Sr2MnAlO5 (space group Ima2) was studied in PBE+U, where its energy of formation equals -2.90 eV/atom. Within DFT (PBE), Na₆MnO₄ (space group P6₃mc) (remark: doubtful: it includes the strain energy of another functional's geometry) is found to have an energy of formation of -1.28 eV/atom. MoAl2 (space group I4/mmm) was studied in PET-MAD-S 1.6 (machine-learned potential), where its energy of formation equals -0.17 eV/atom. Within DFT (PBE), Al2B4N5P (space group Cm) (remark: doubtful: it includes the strain energy of another functional's geometry) is found to have an energy of formation of -0.66 eV/atom. Within DFT (PBEsol), AgCuPdSn (space group Pm) is found to have an energy of formation of -0.19 eV/atom. Within MACE-MPA-0+D3(BJ) (machine-learned potential), SnGe2SiO8 (space group Cmmm) is found to have an energy of formation of -2.10 eV/atom. PdMoTe4 (space group P2/m) was studied in DFT-LDA (remark: doubtful: it includes the strain energy of another functional's geometry), where its energy of formation equals -0.12 eV/atom. Ba₂Sn₂O₅S (space group Pmmm) was studied in DFT (PBE), where its energy of formation equals -1.82 eV/atom.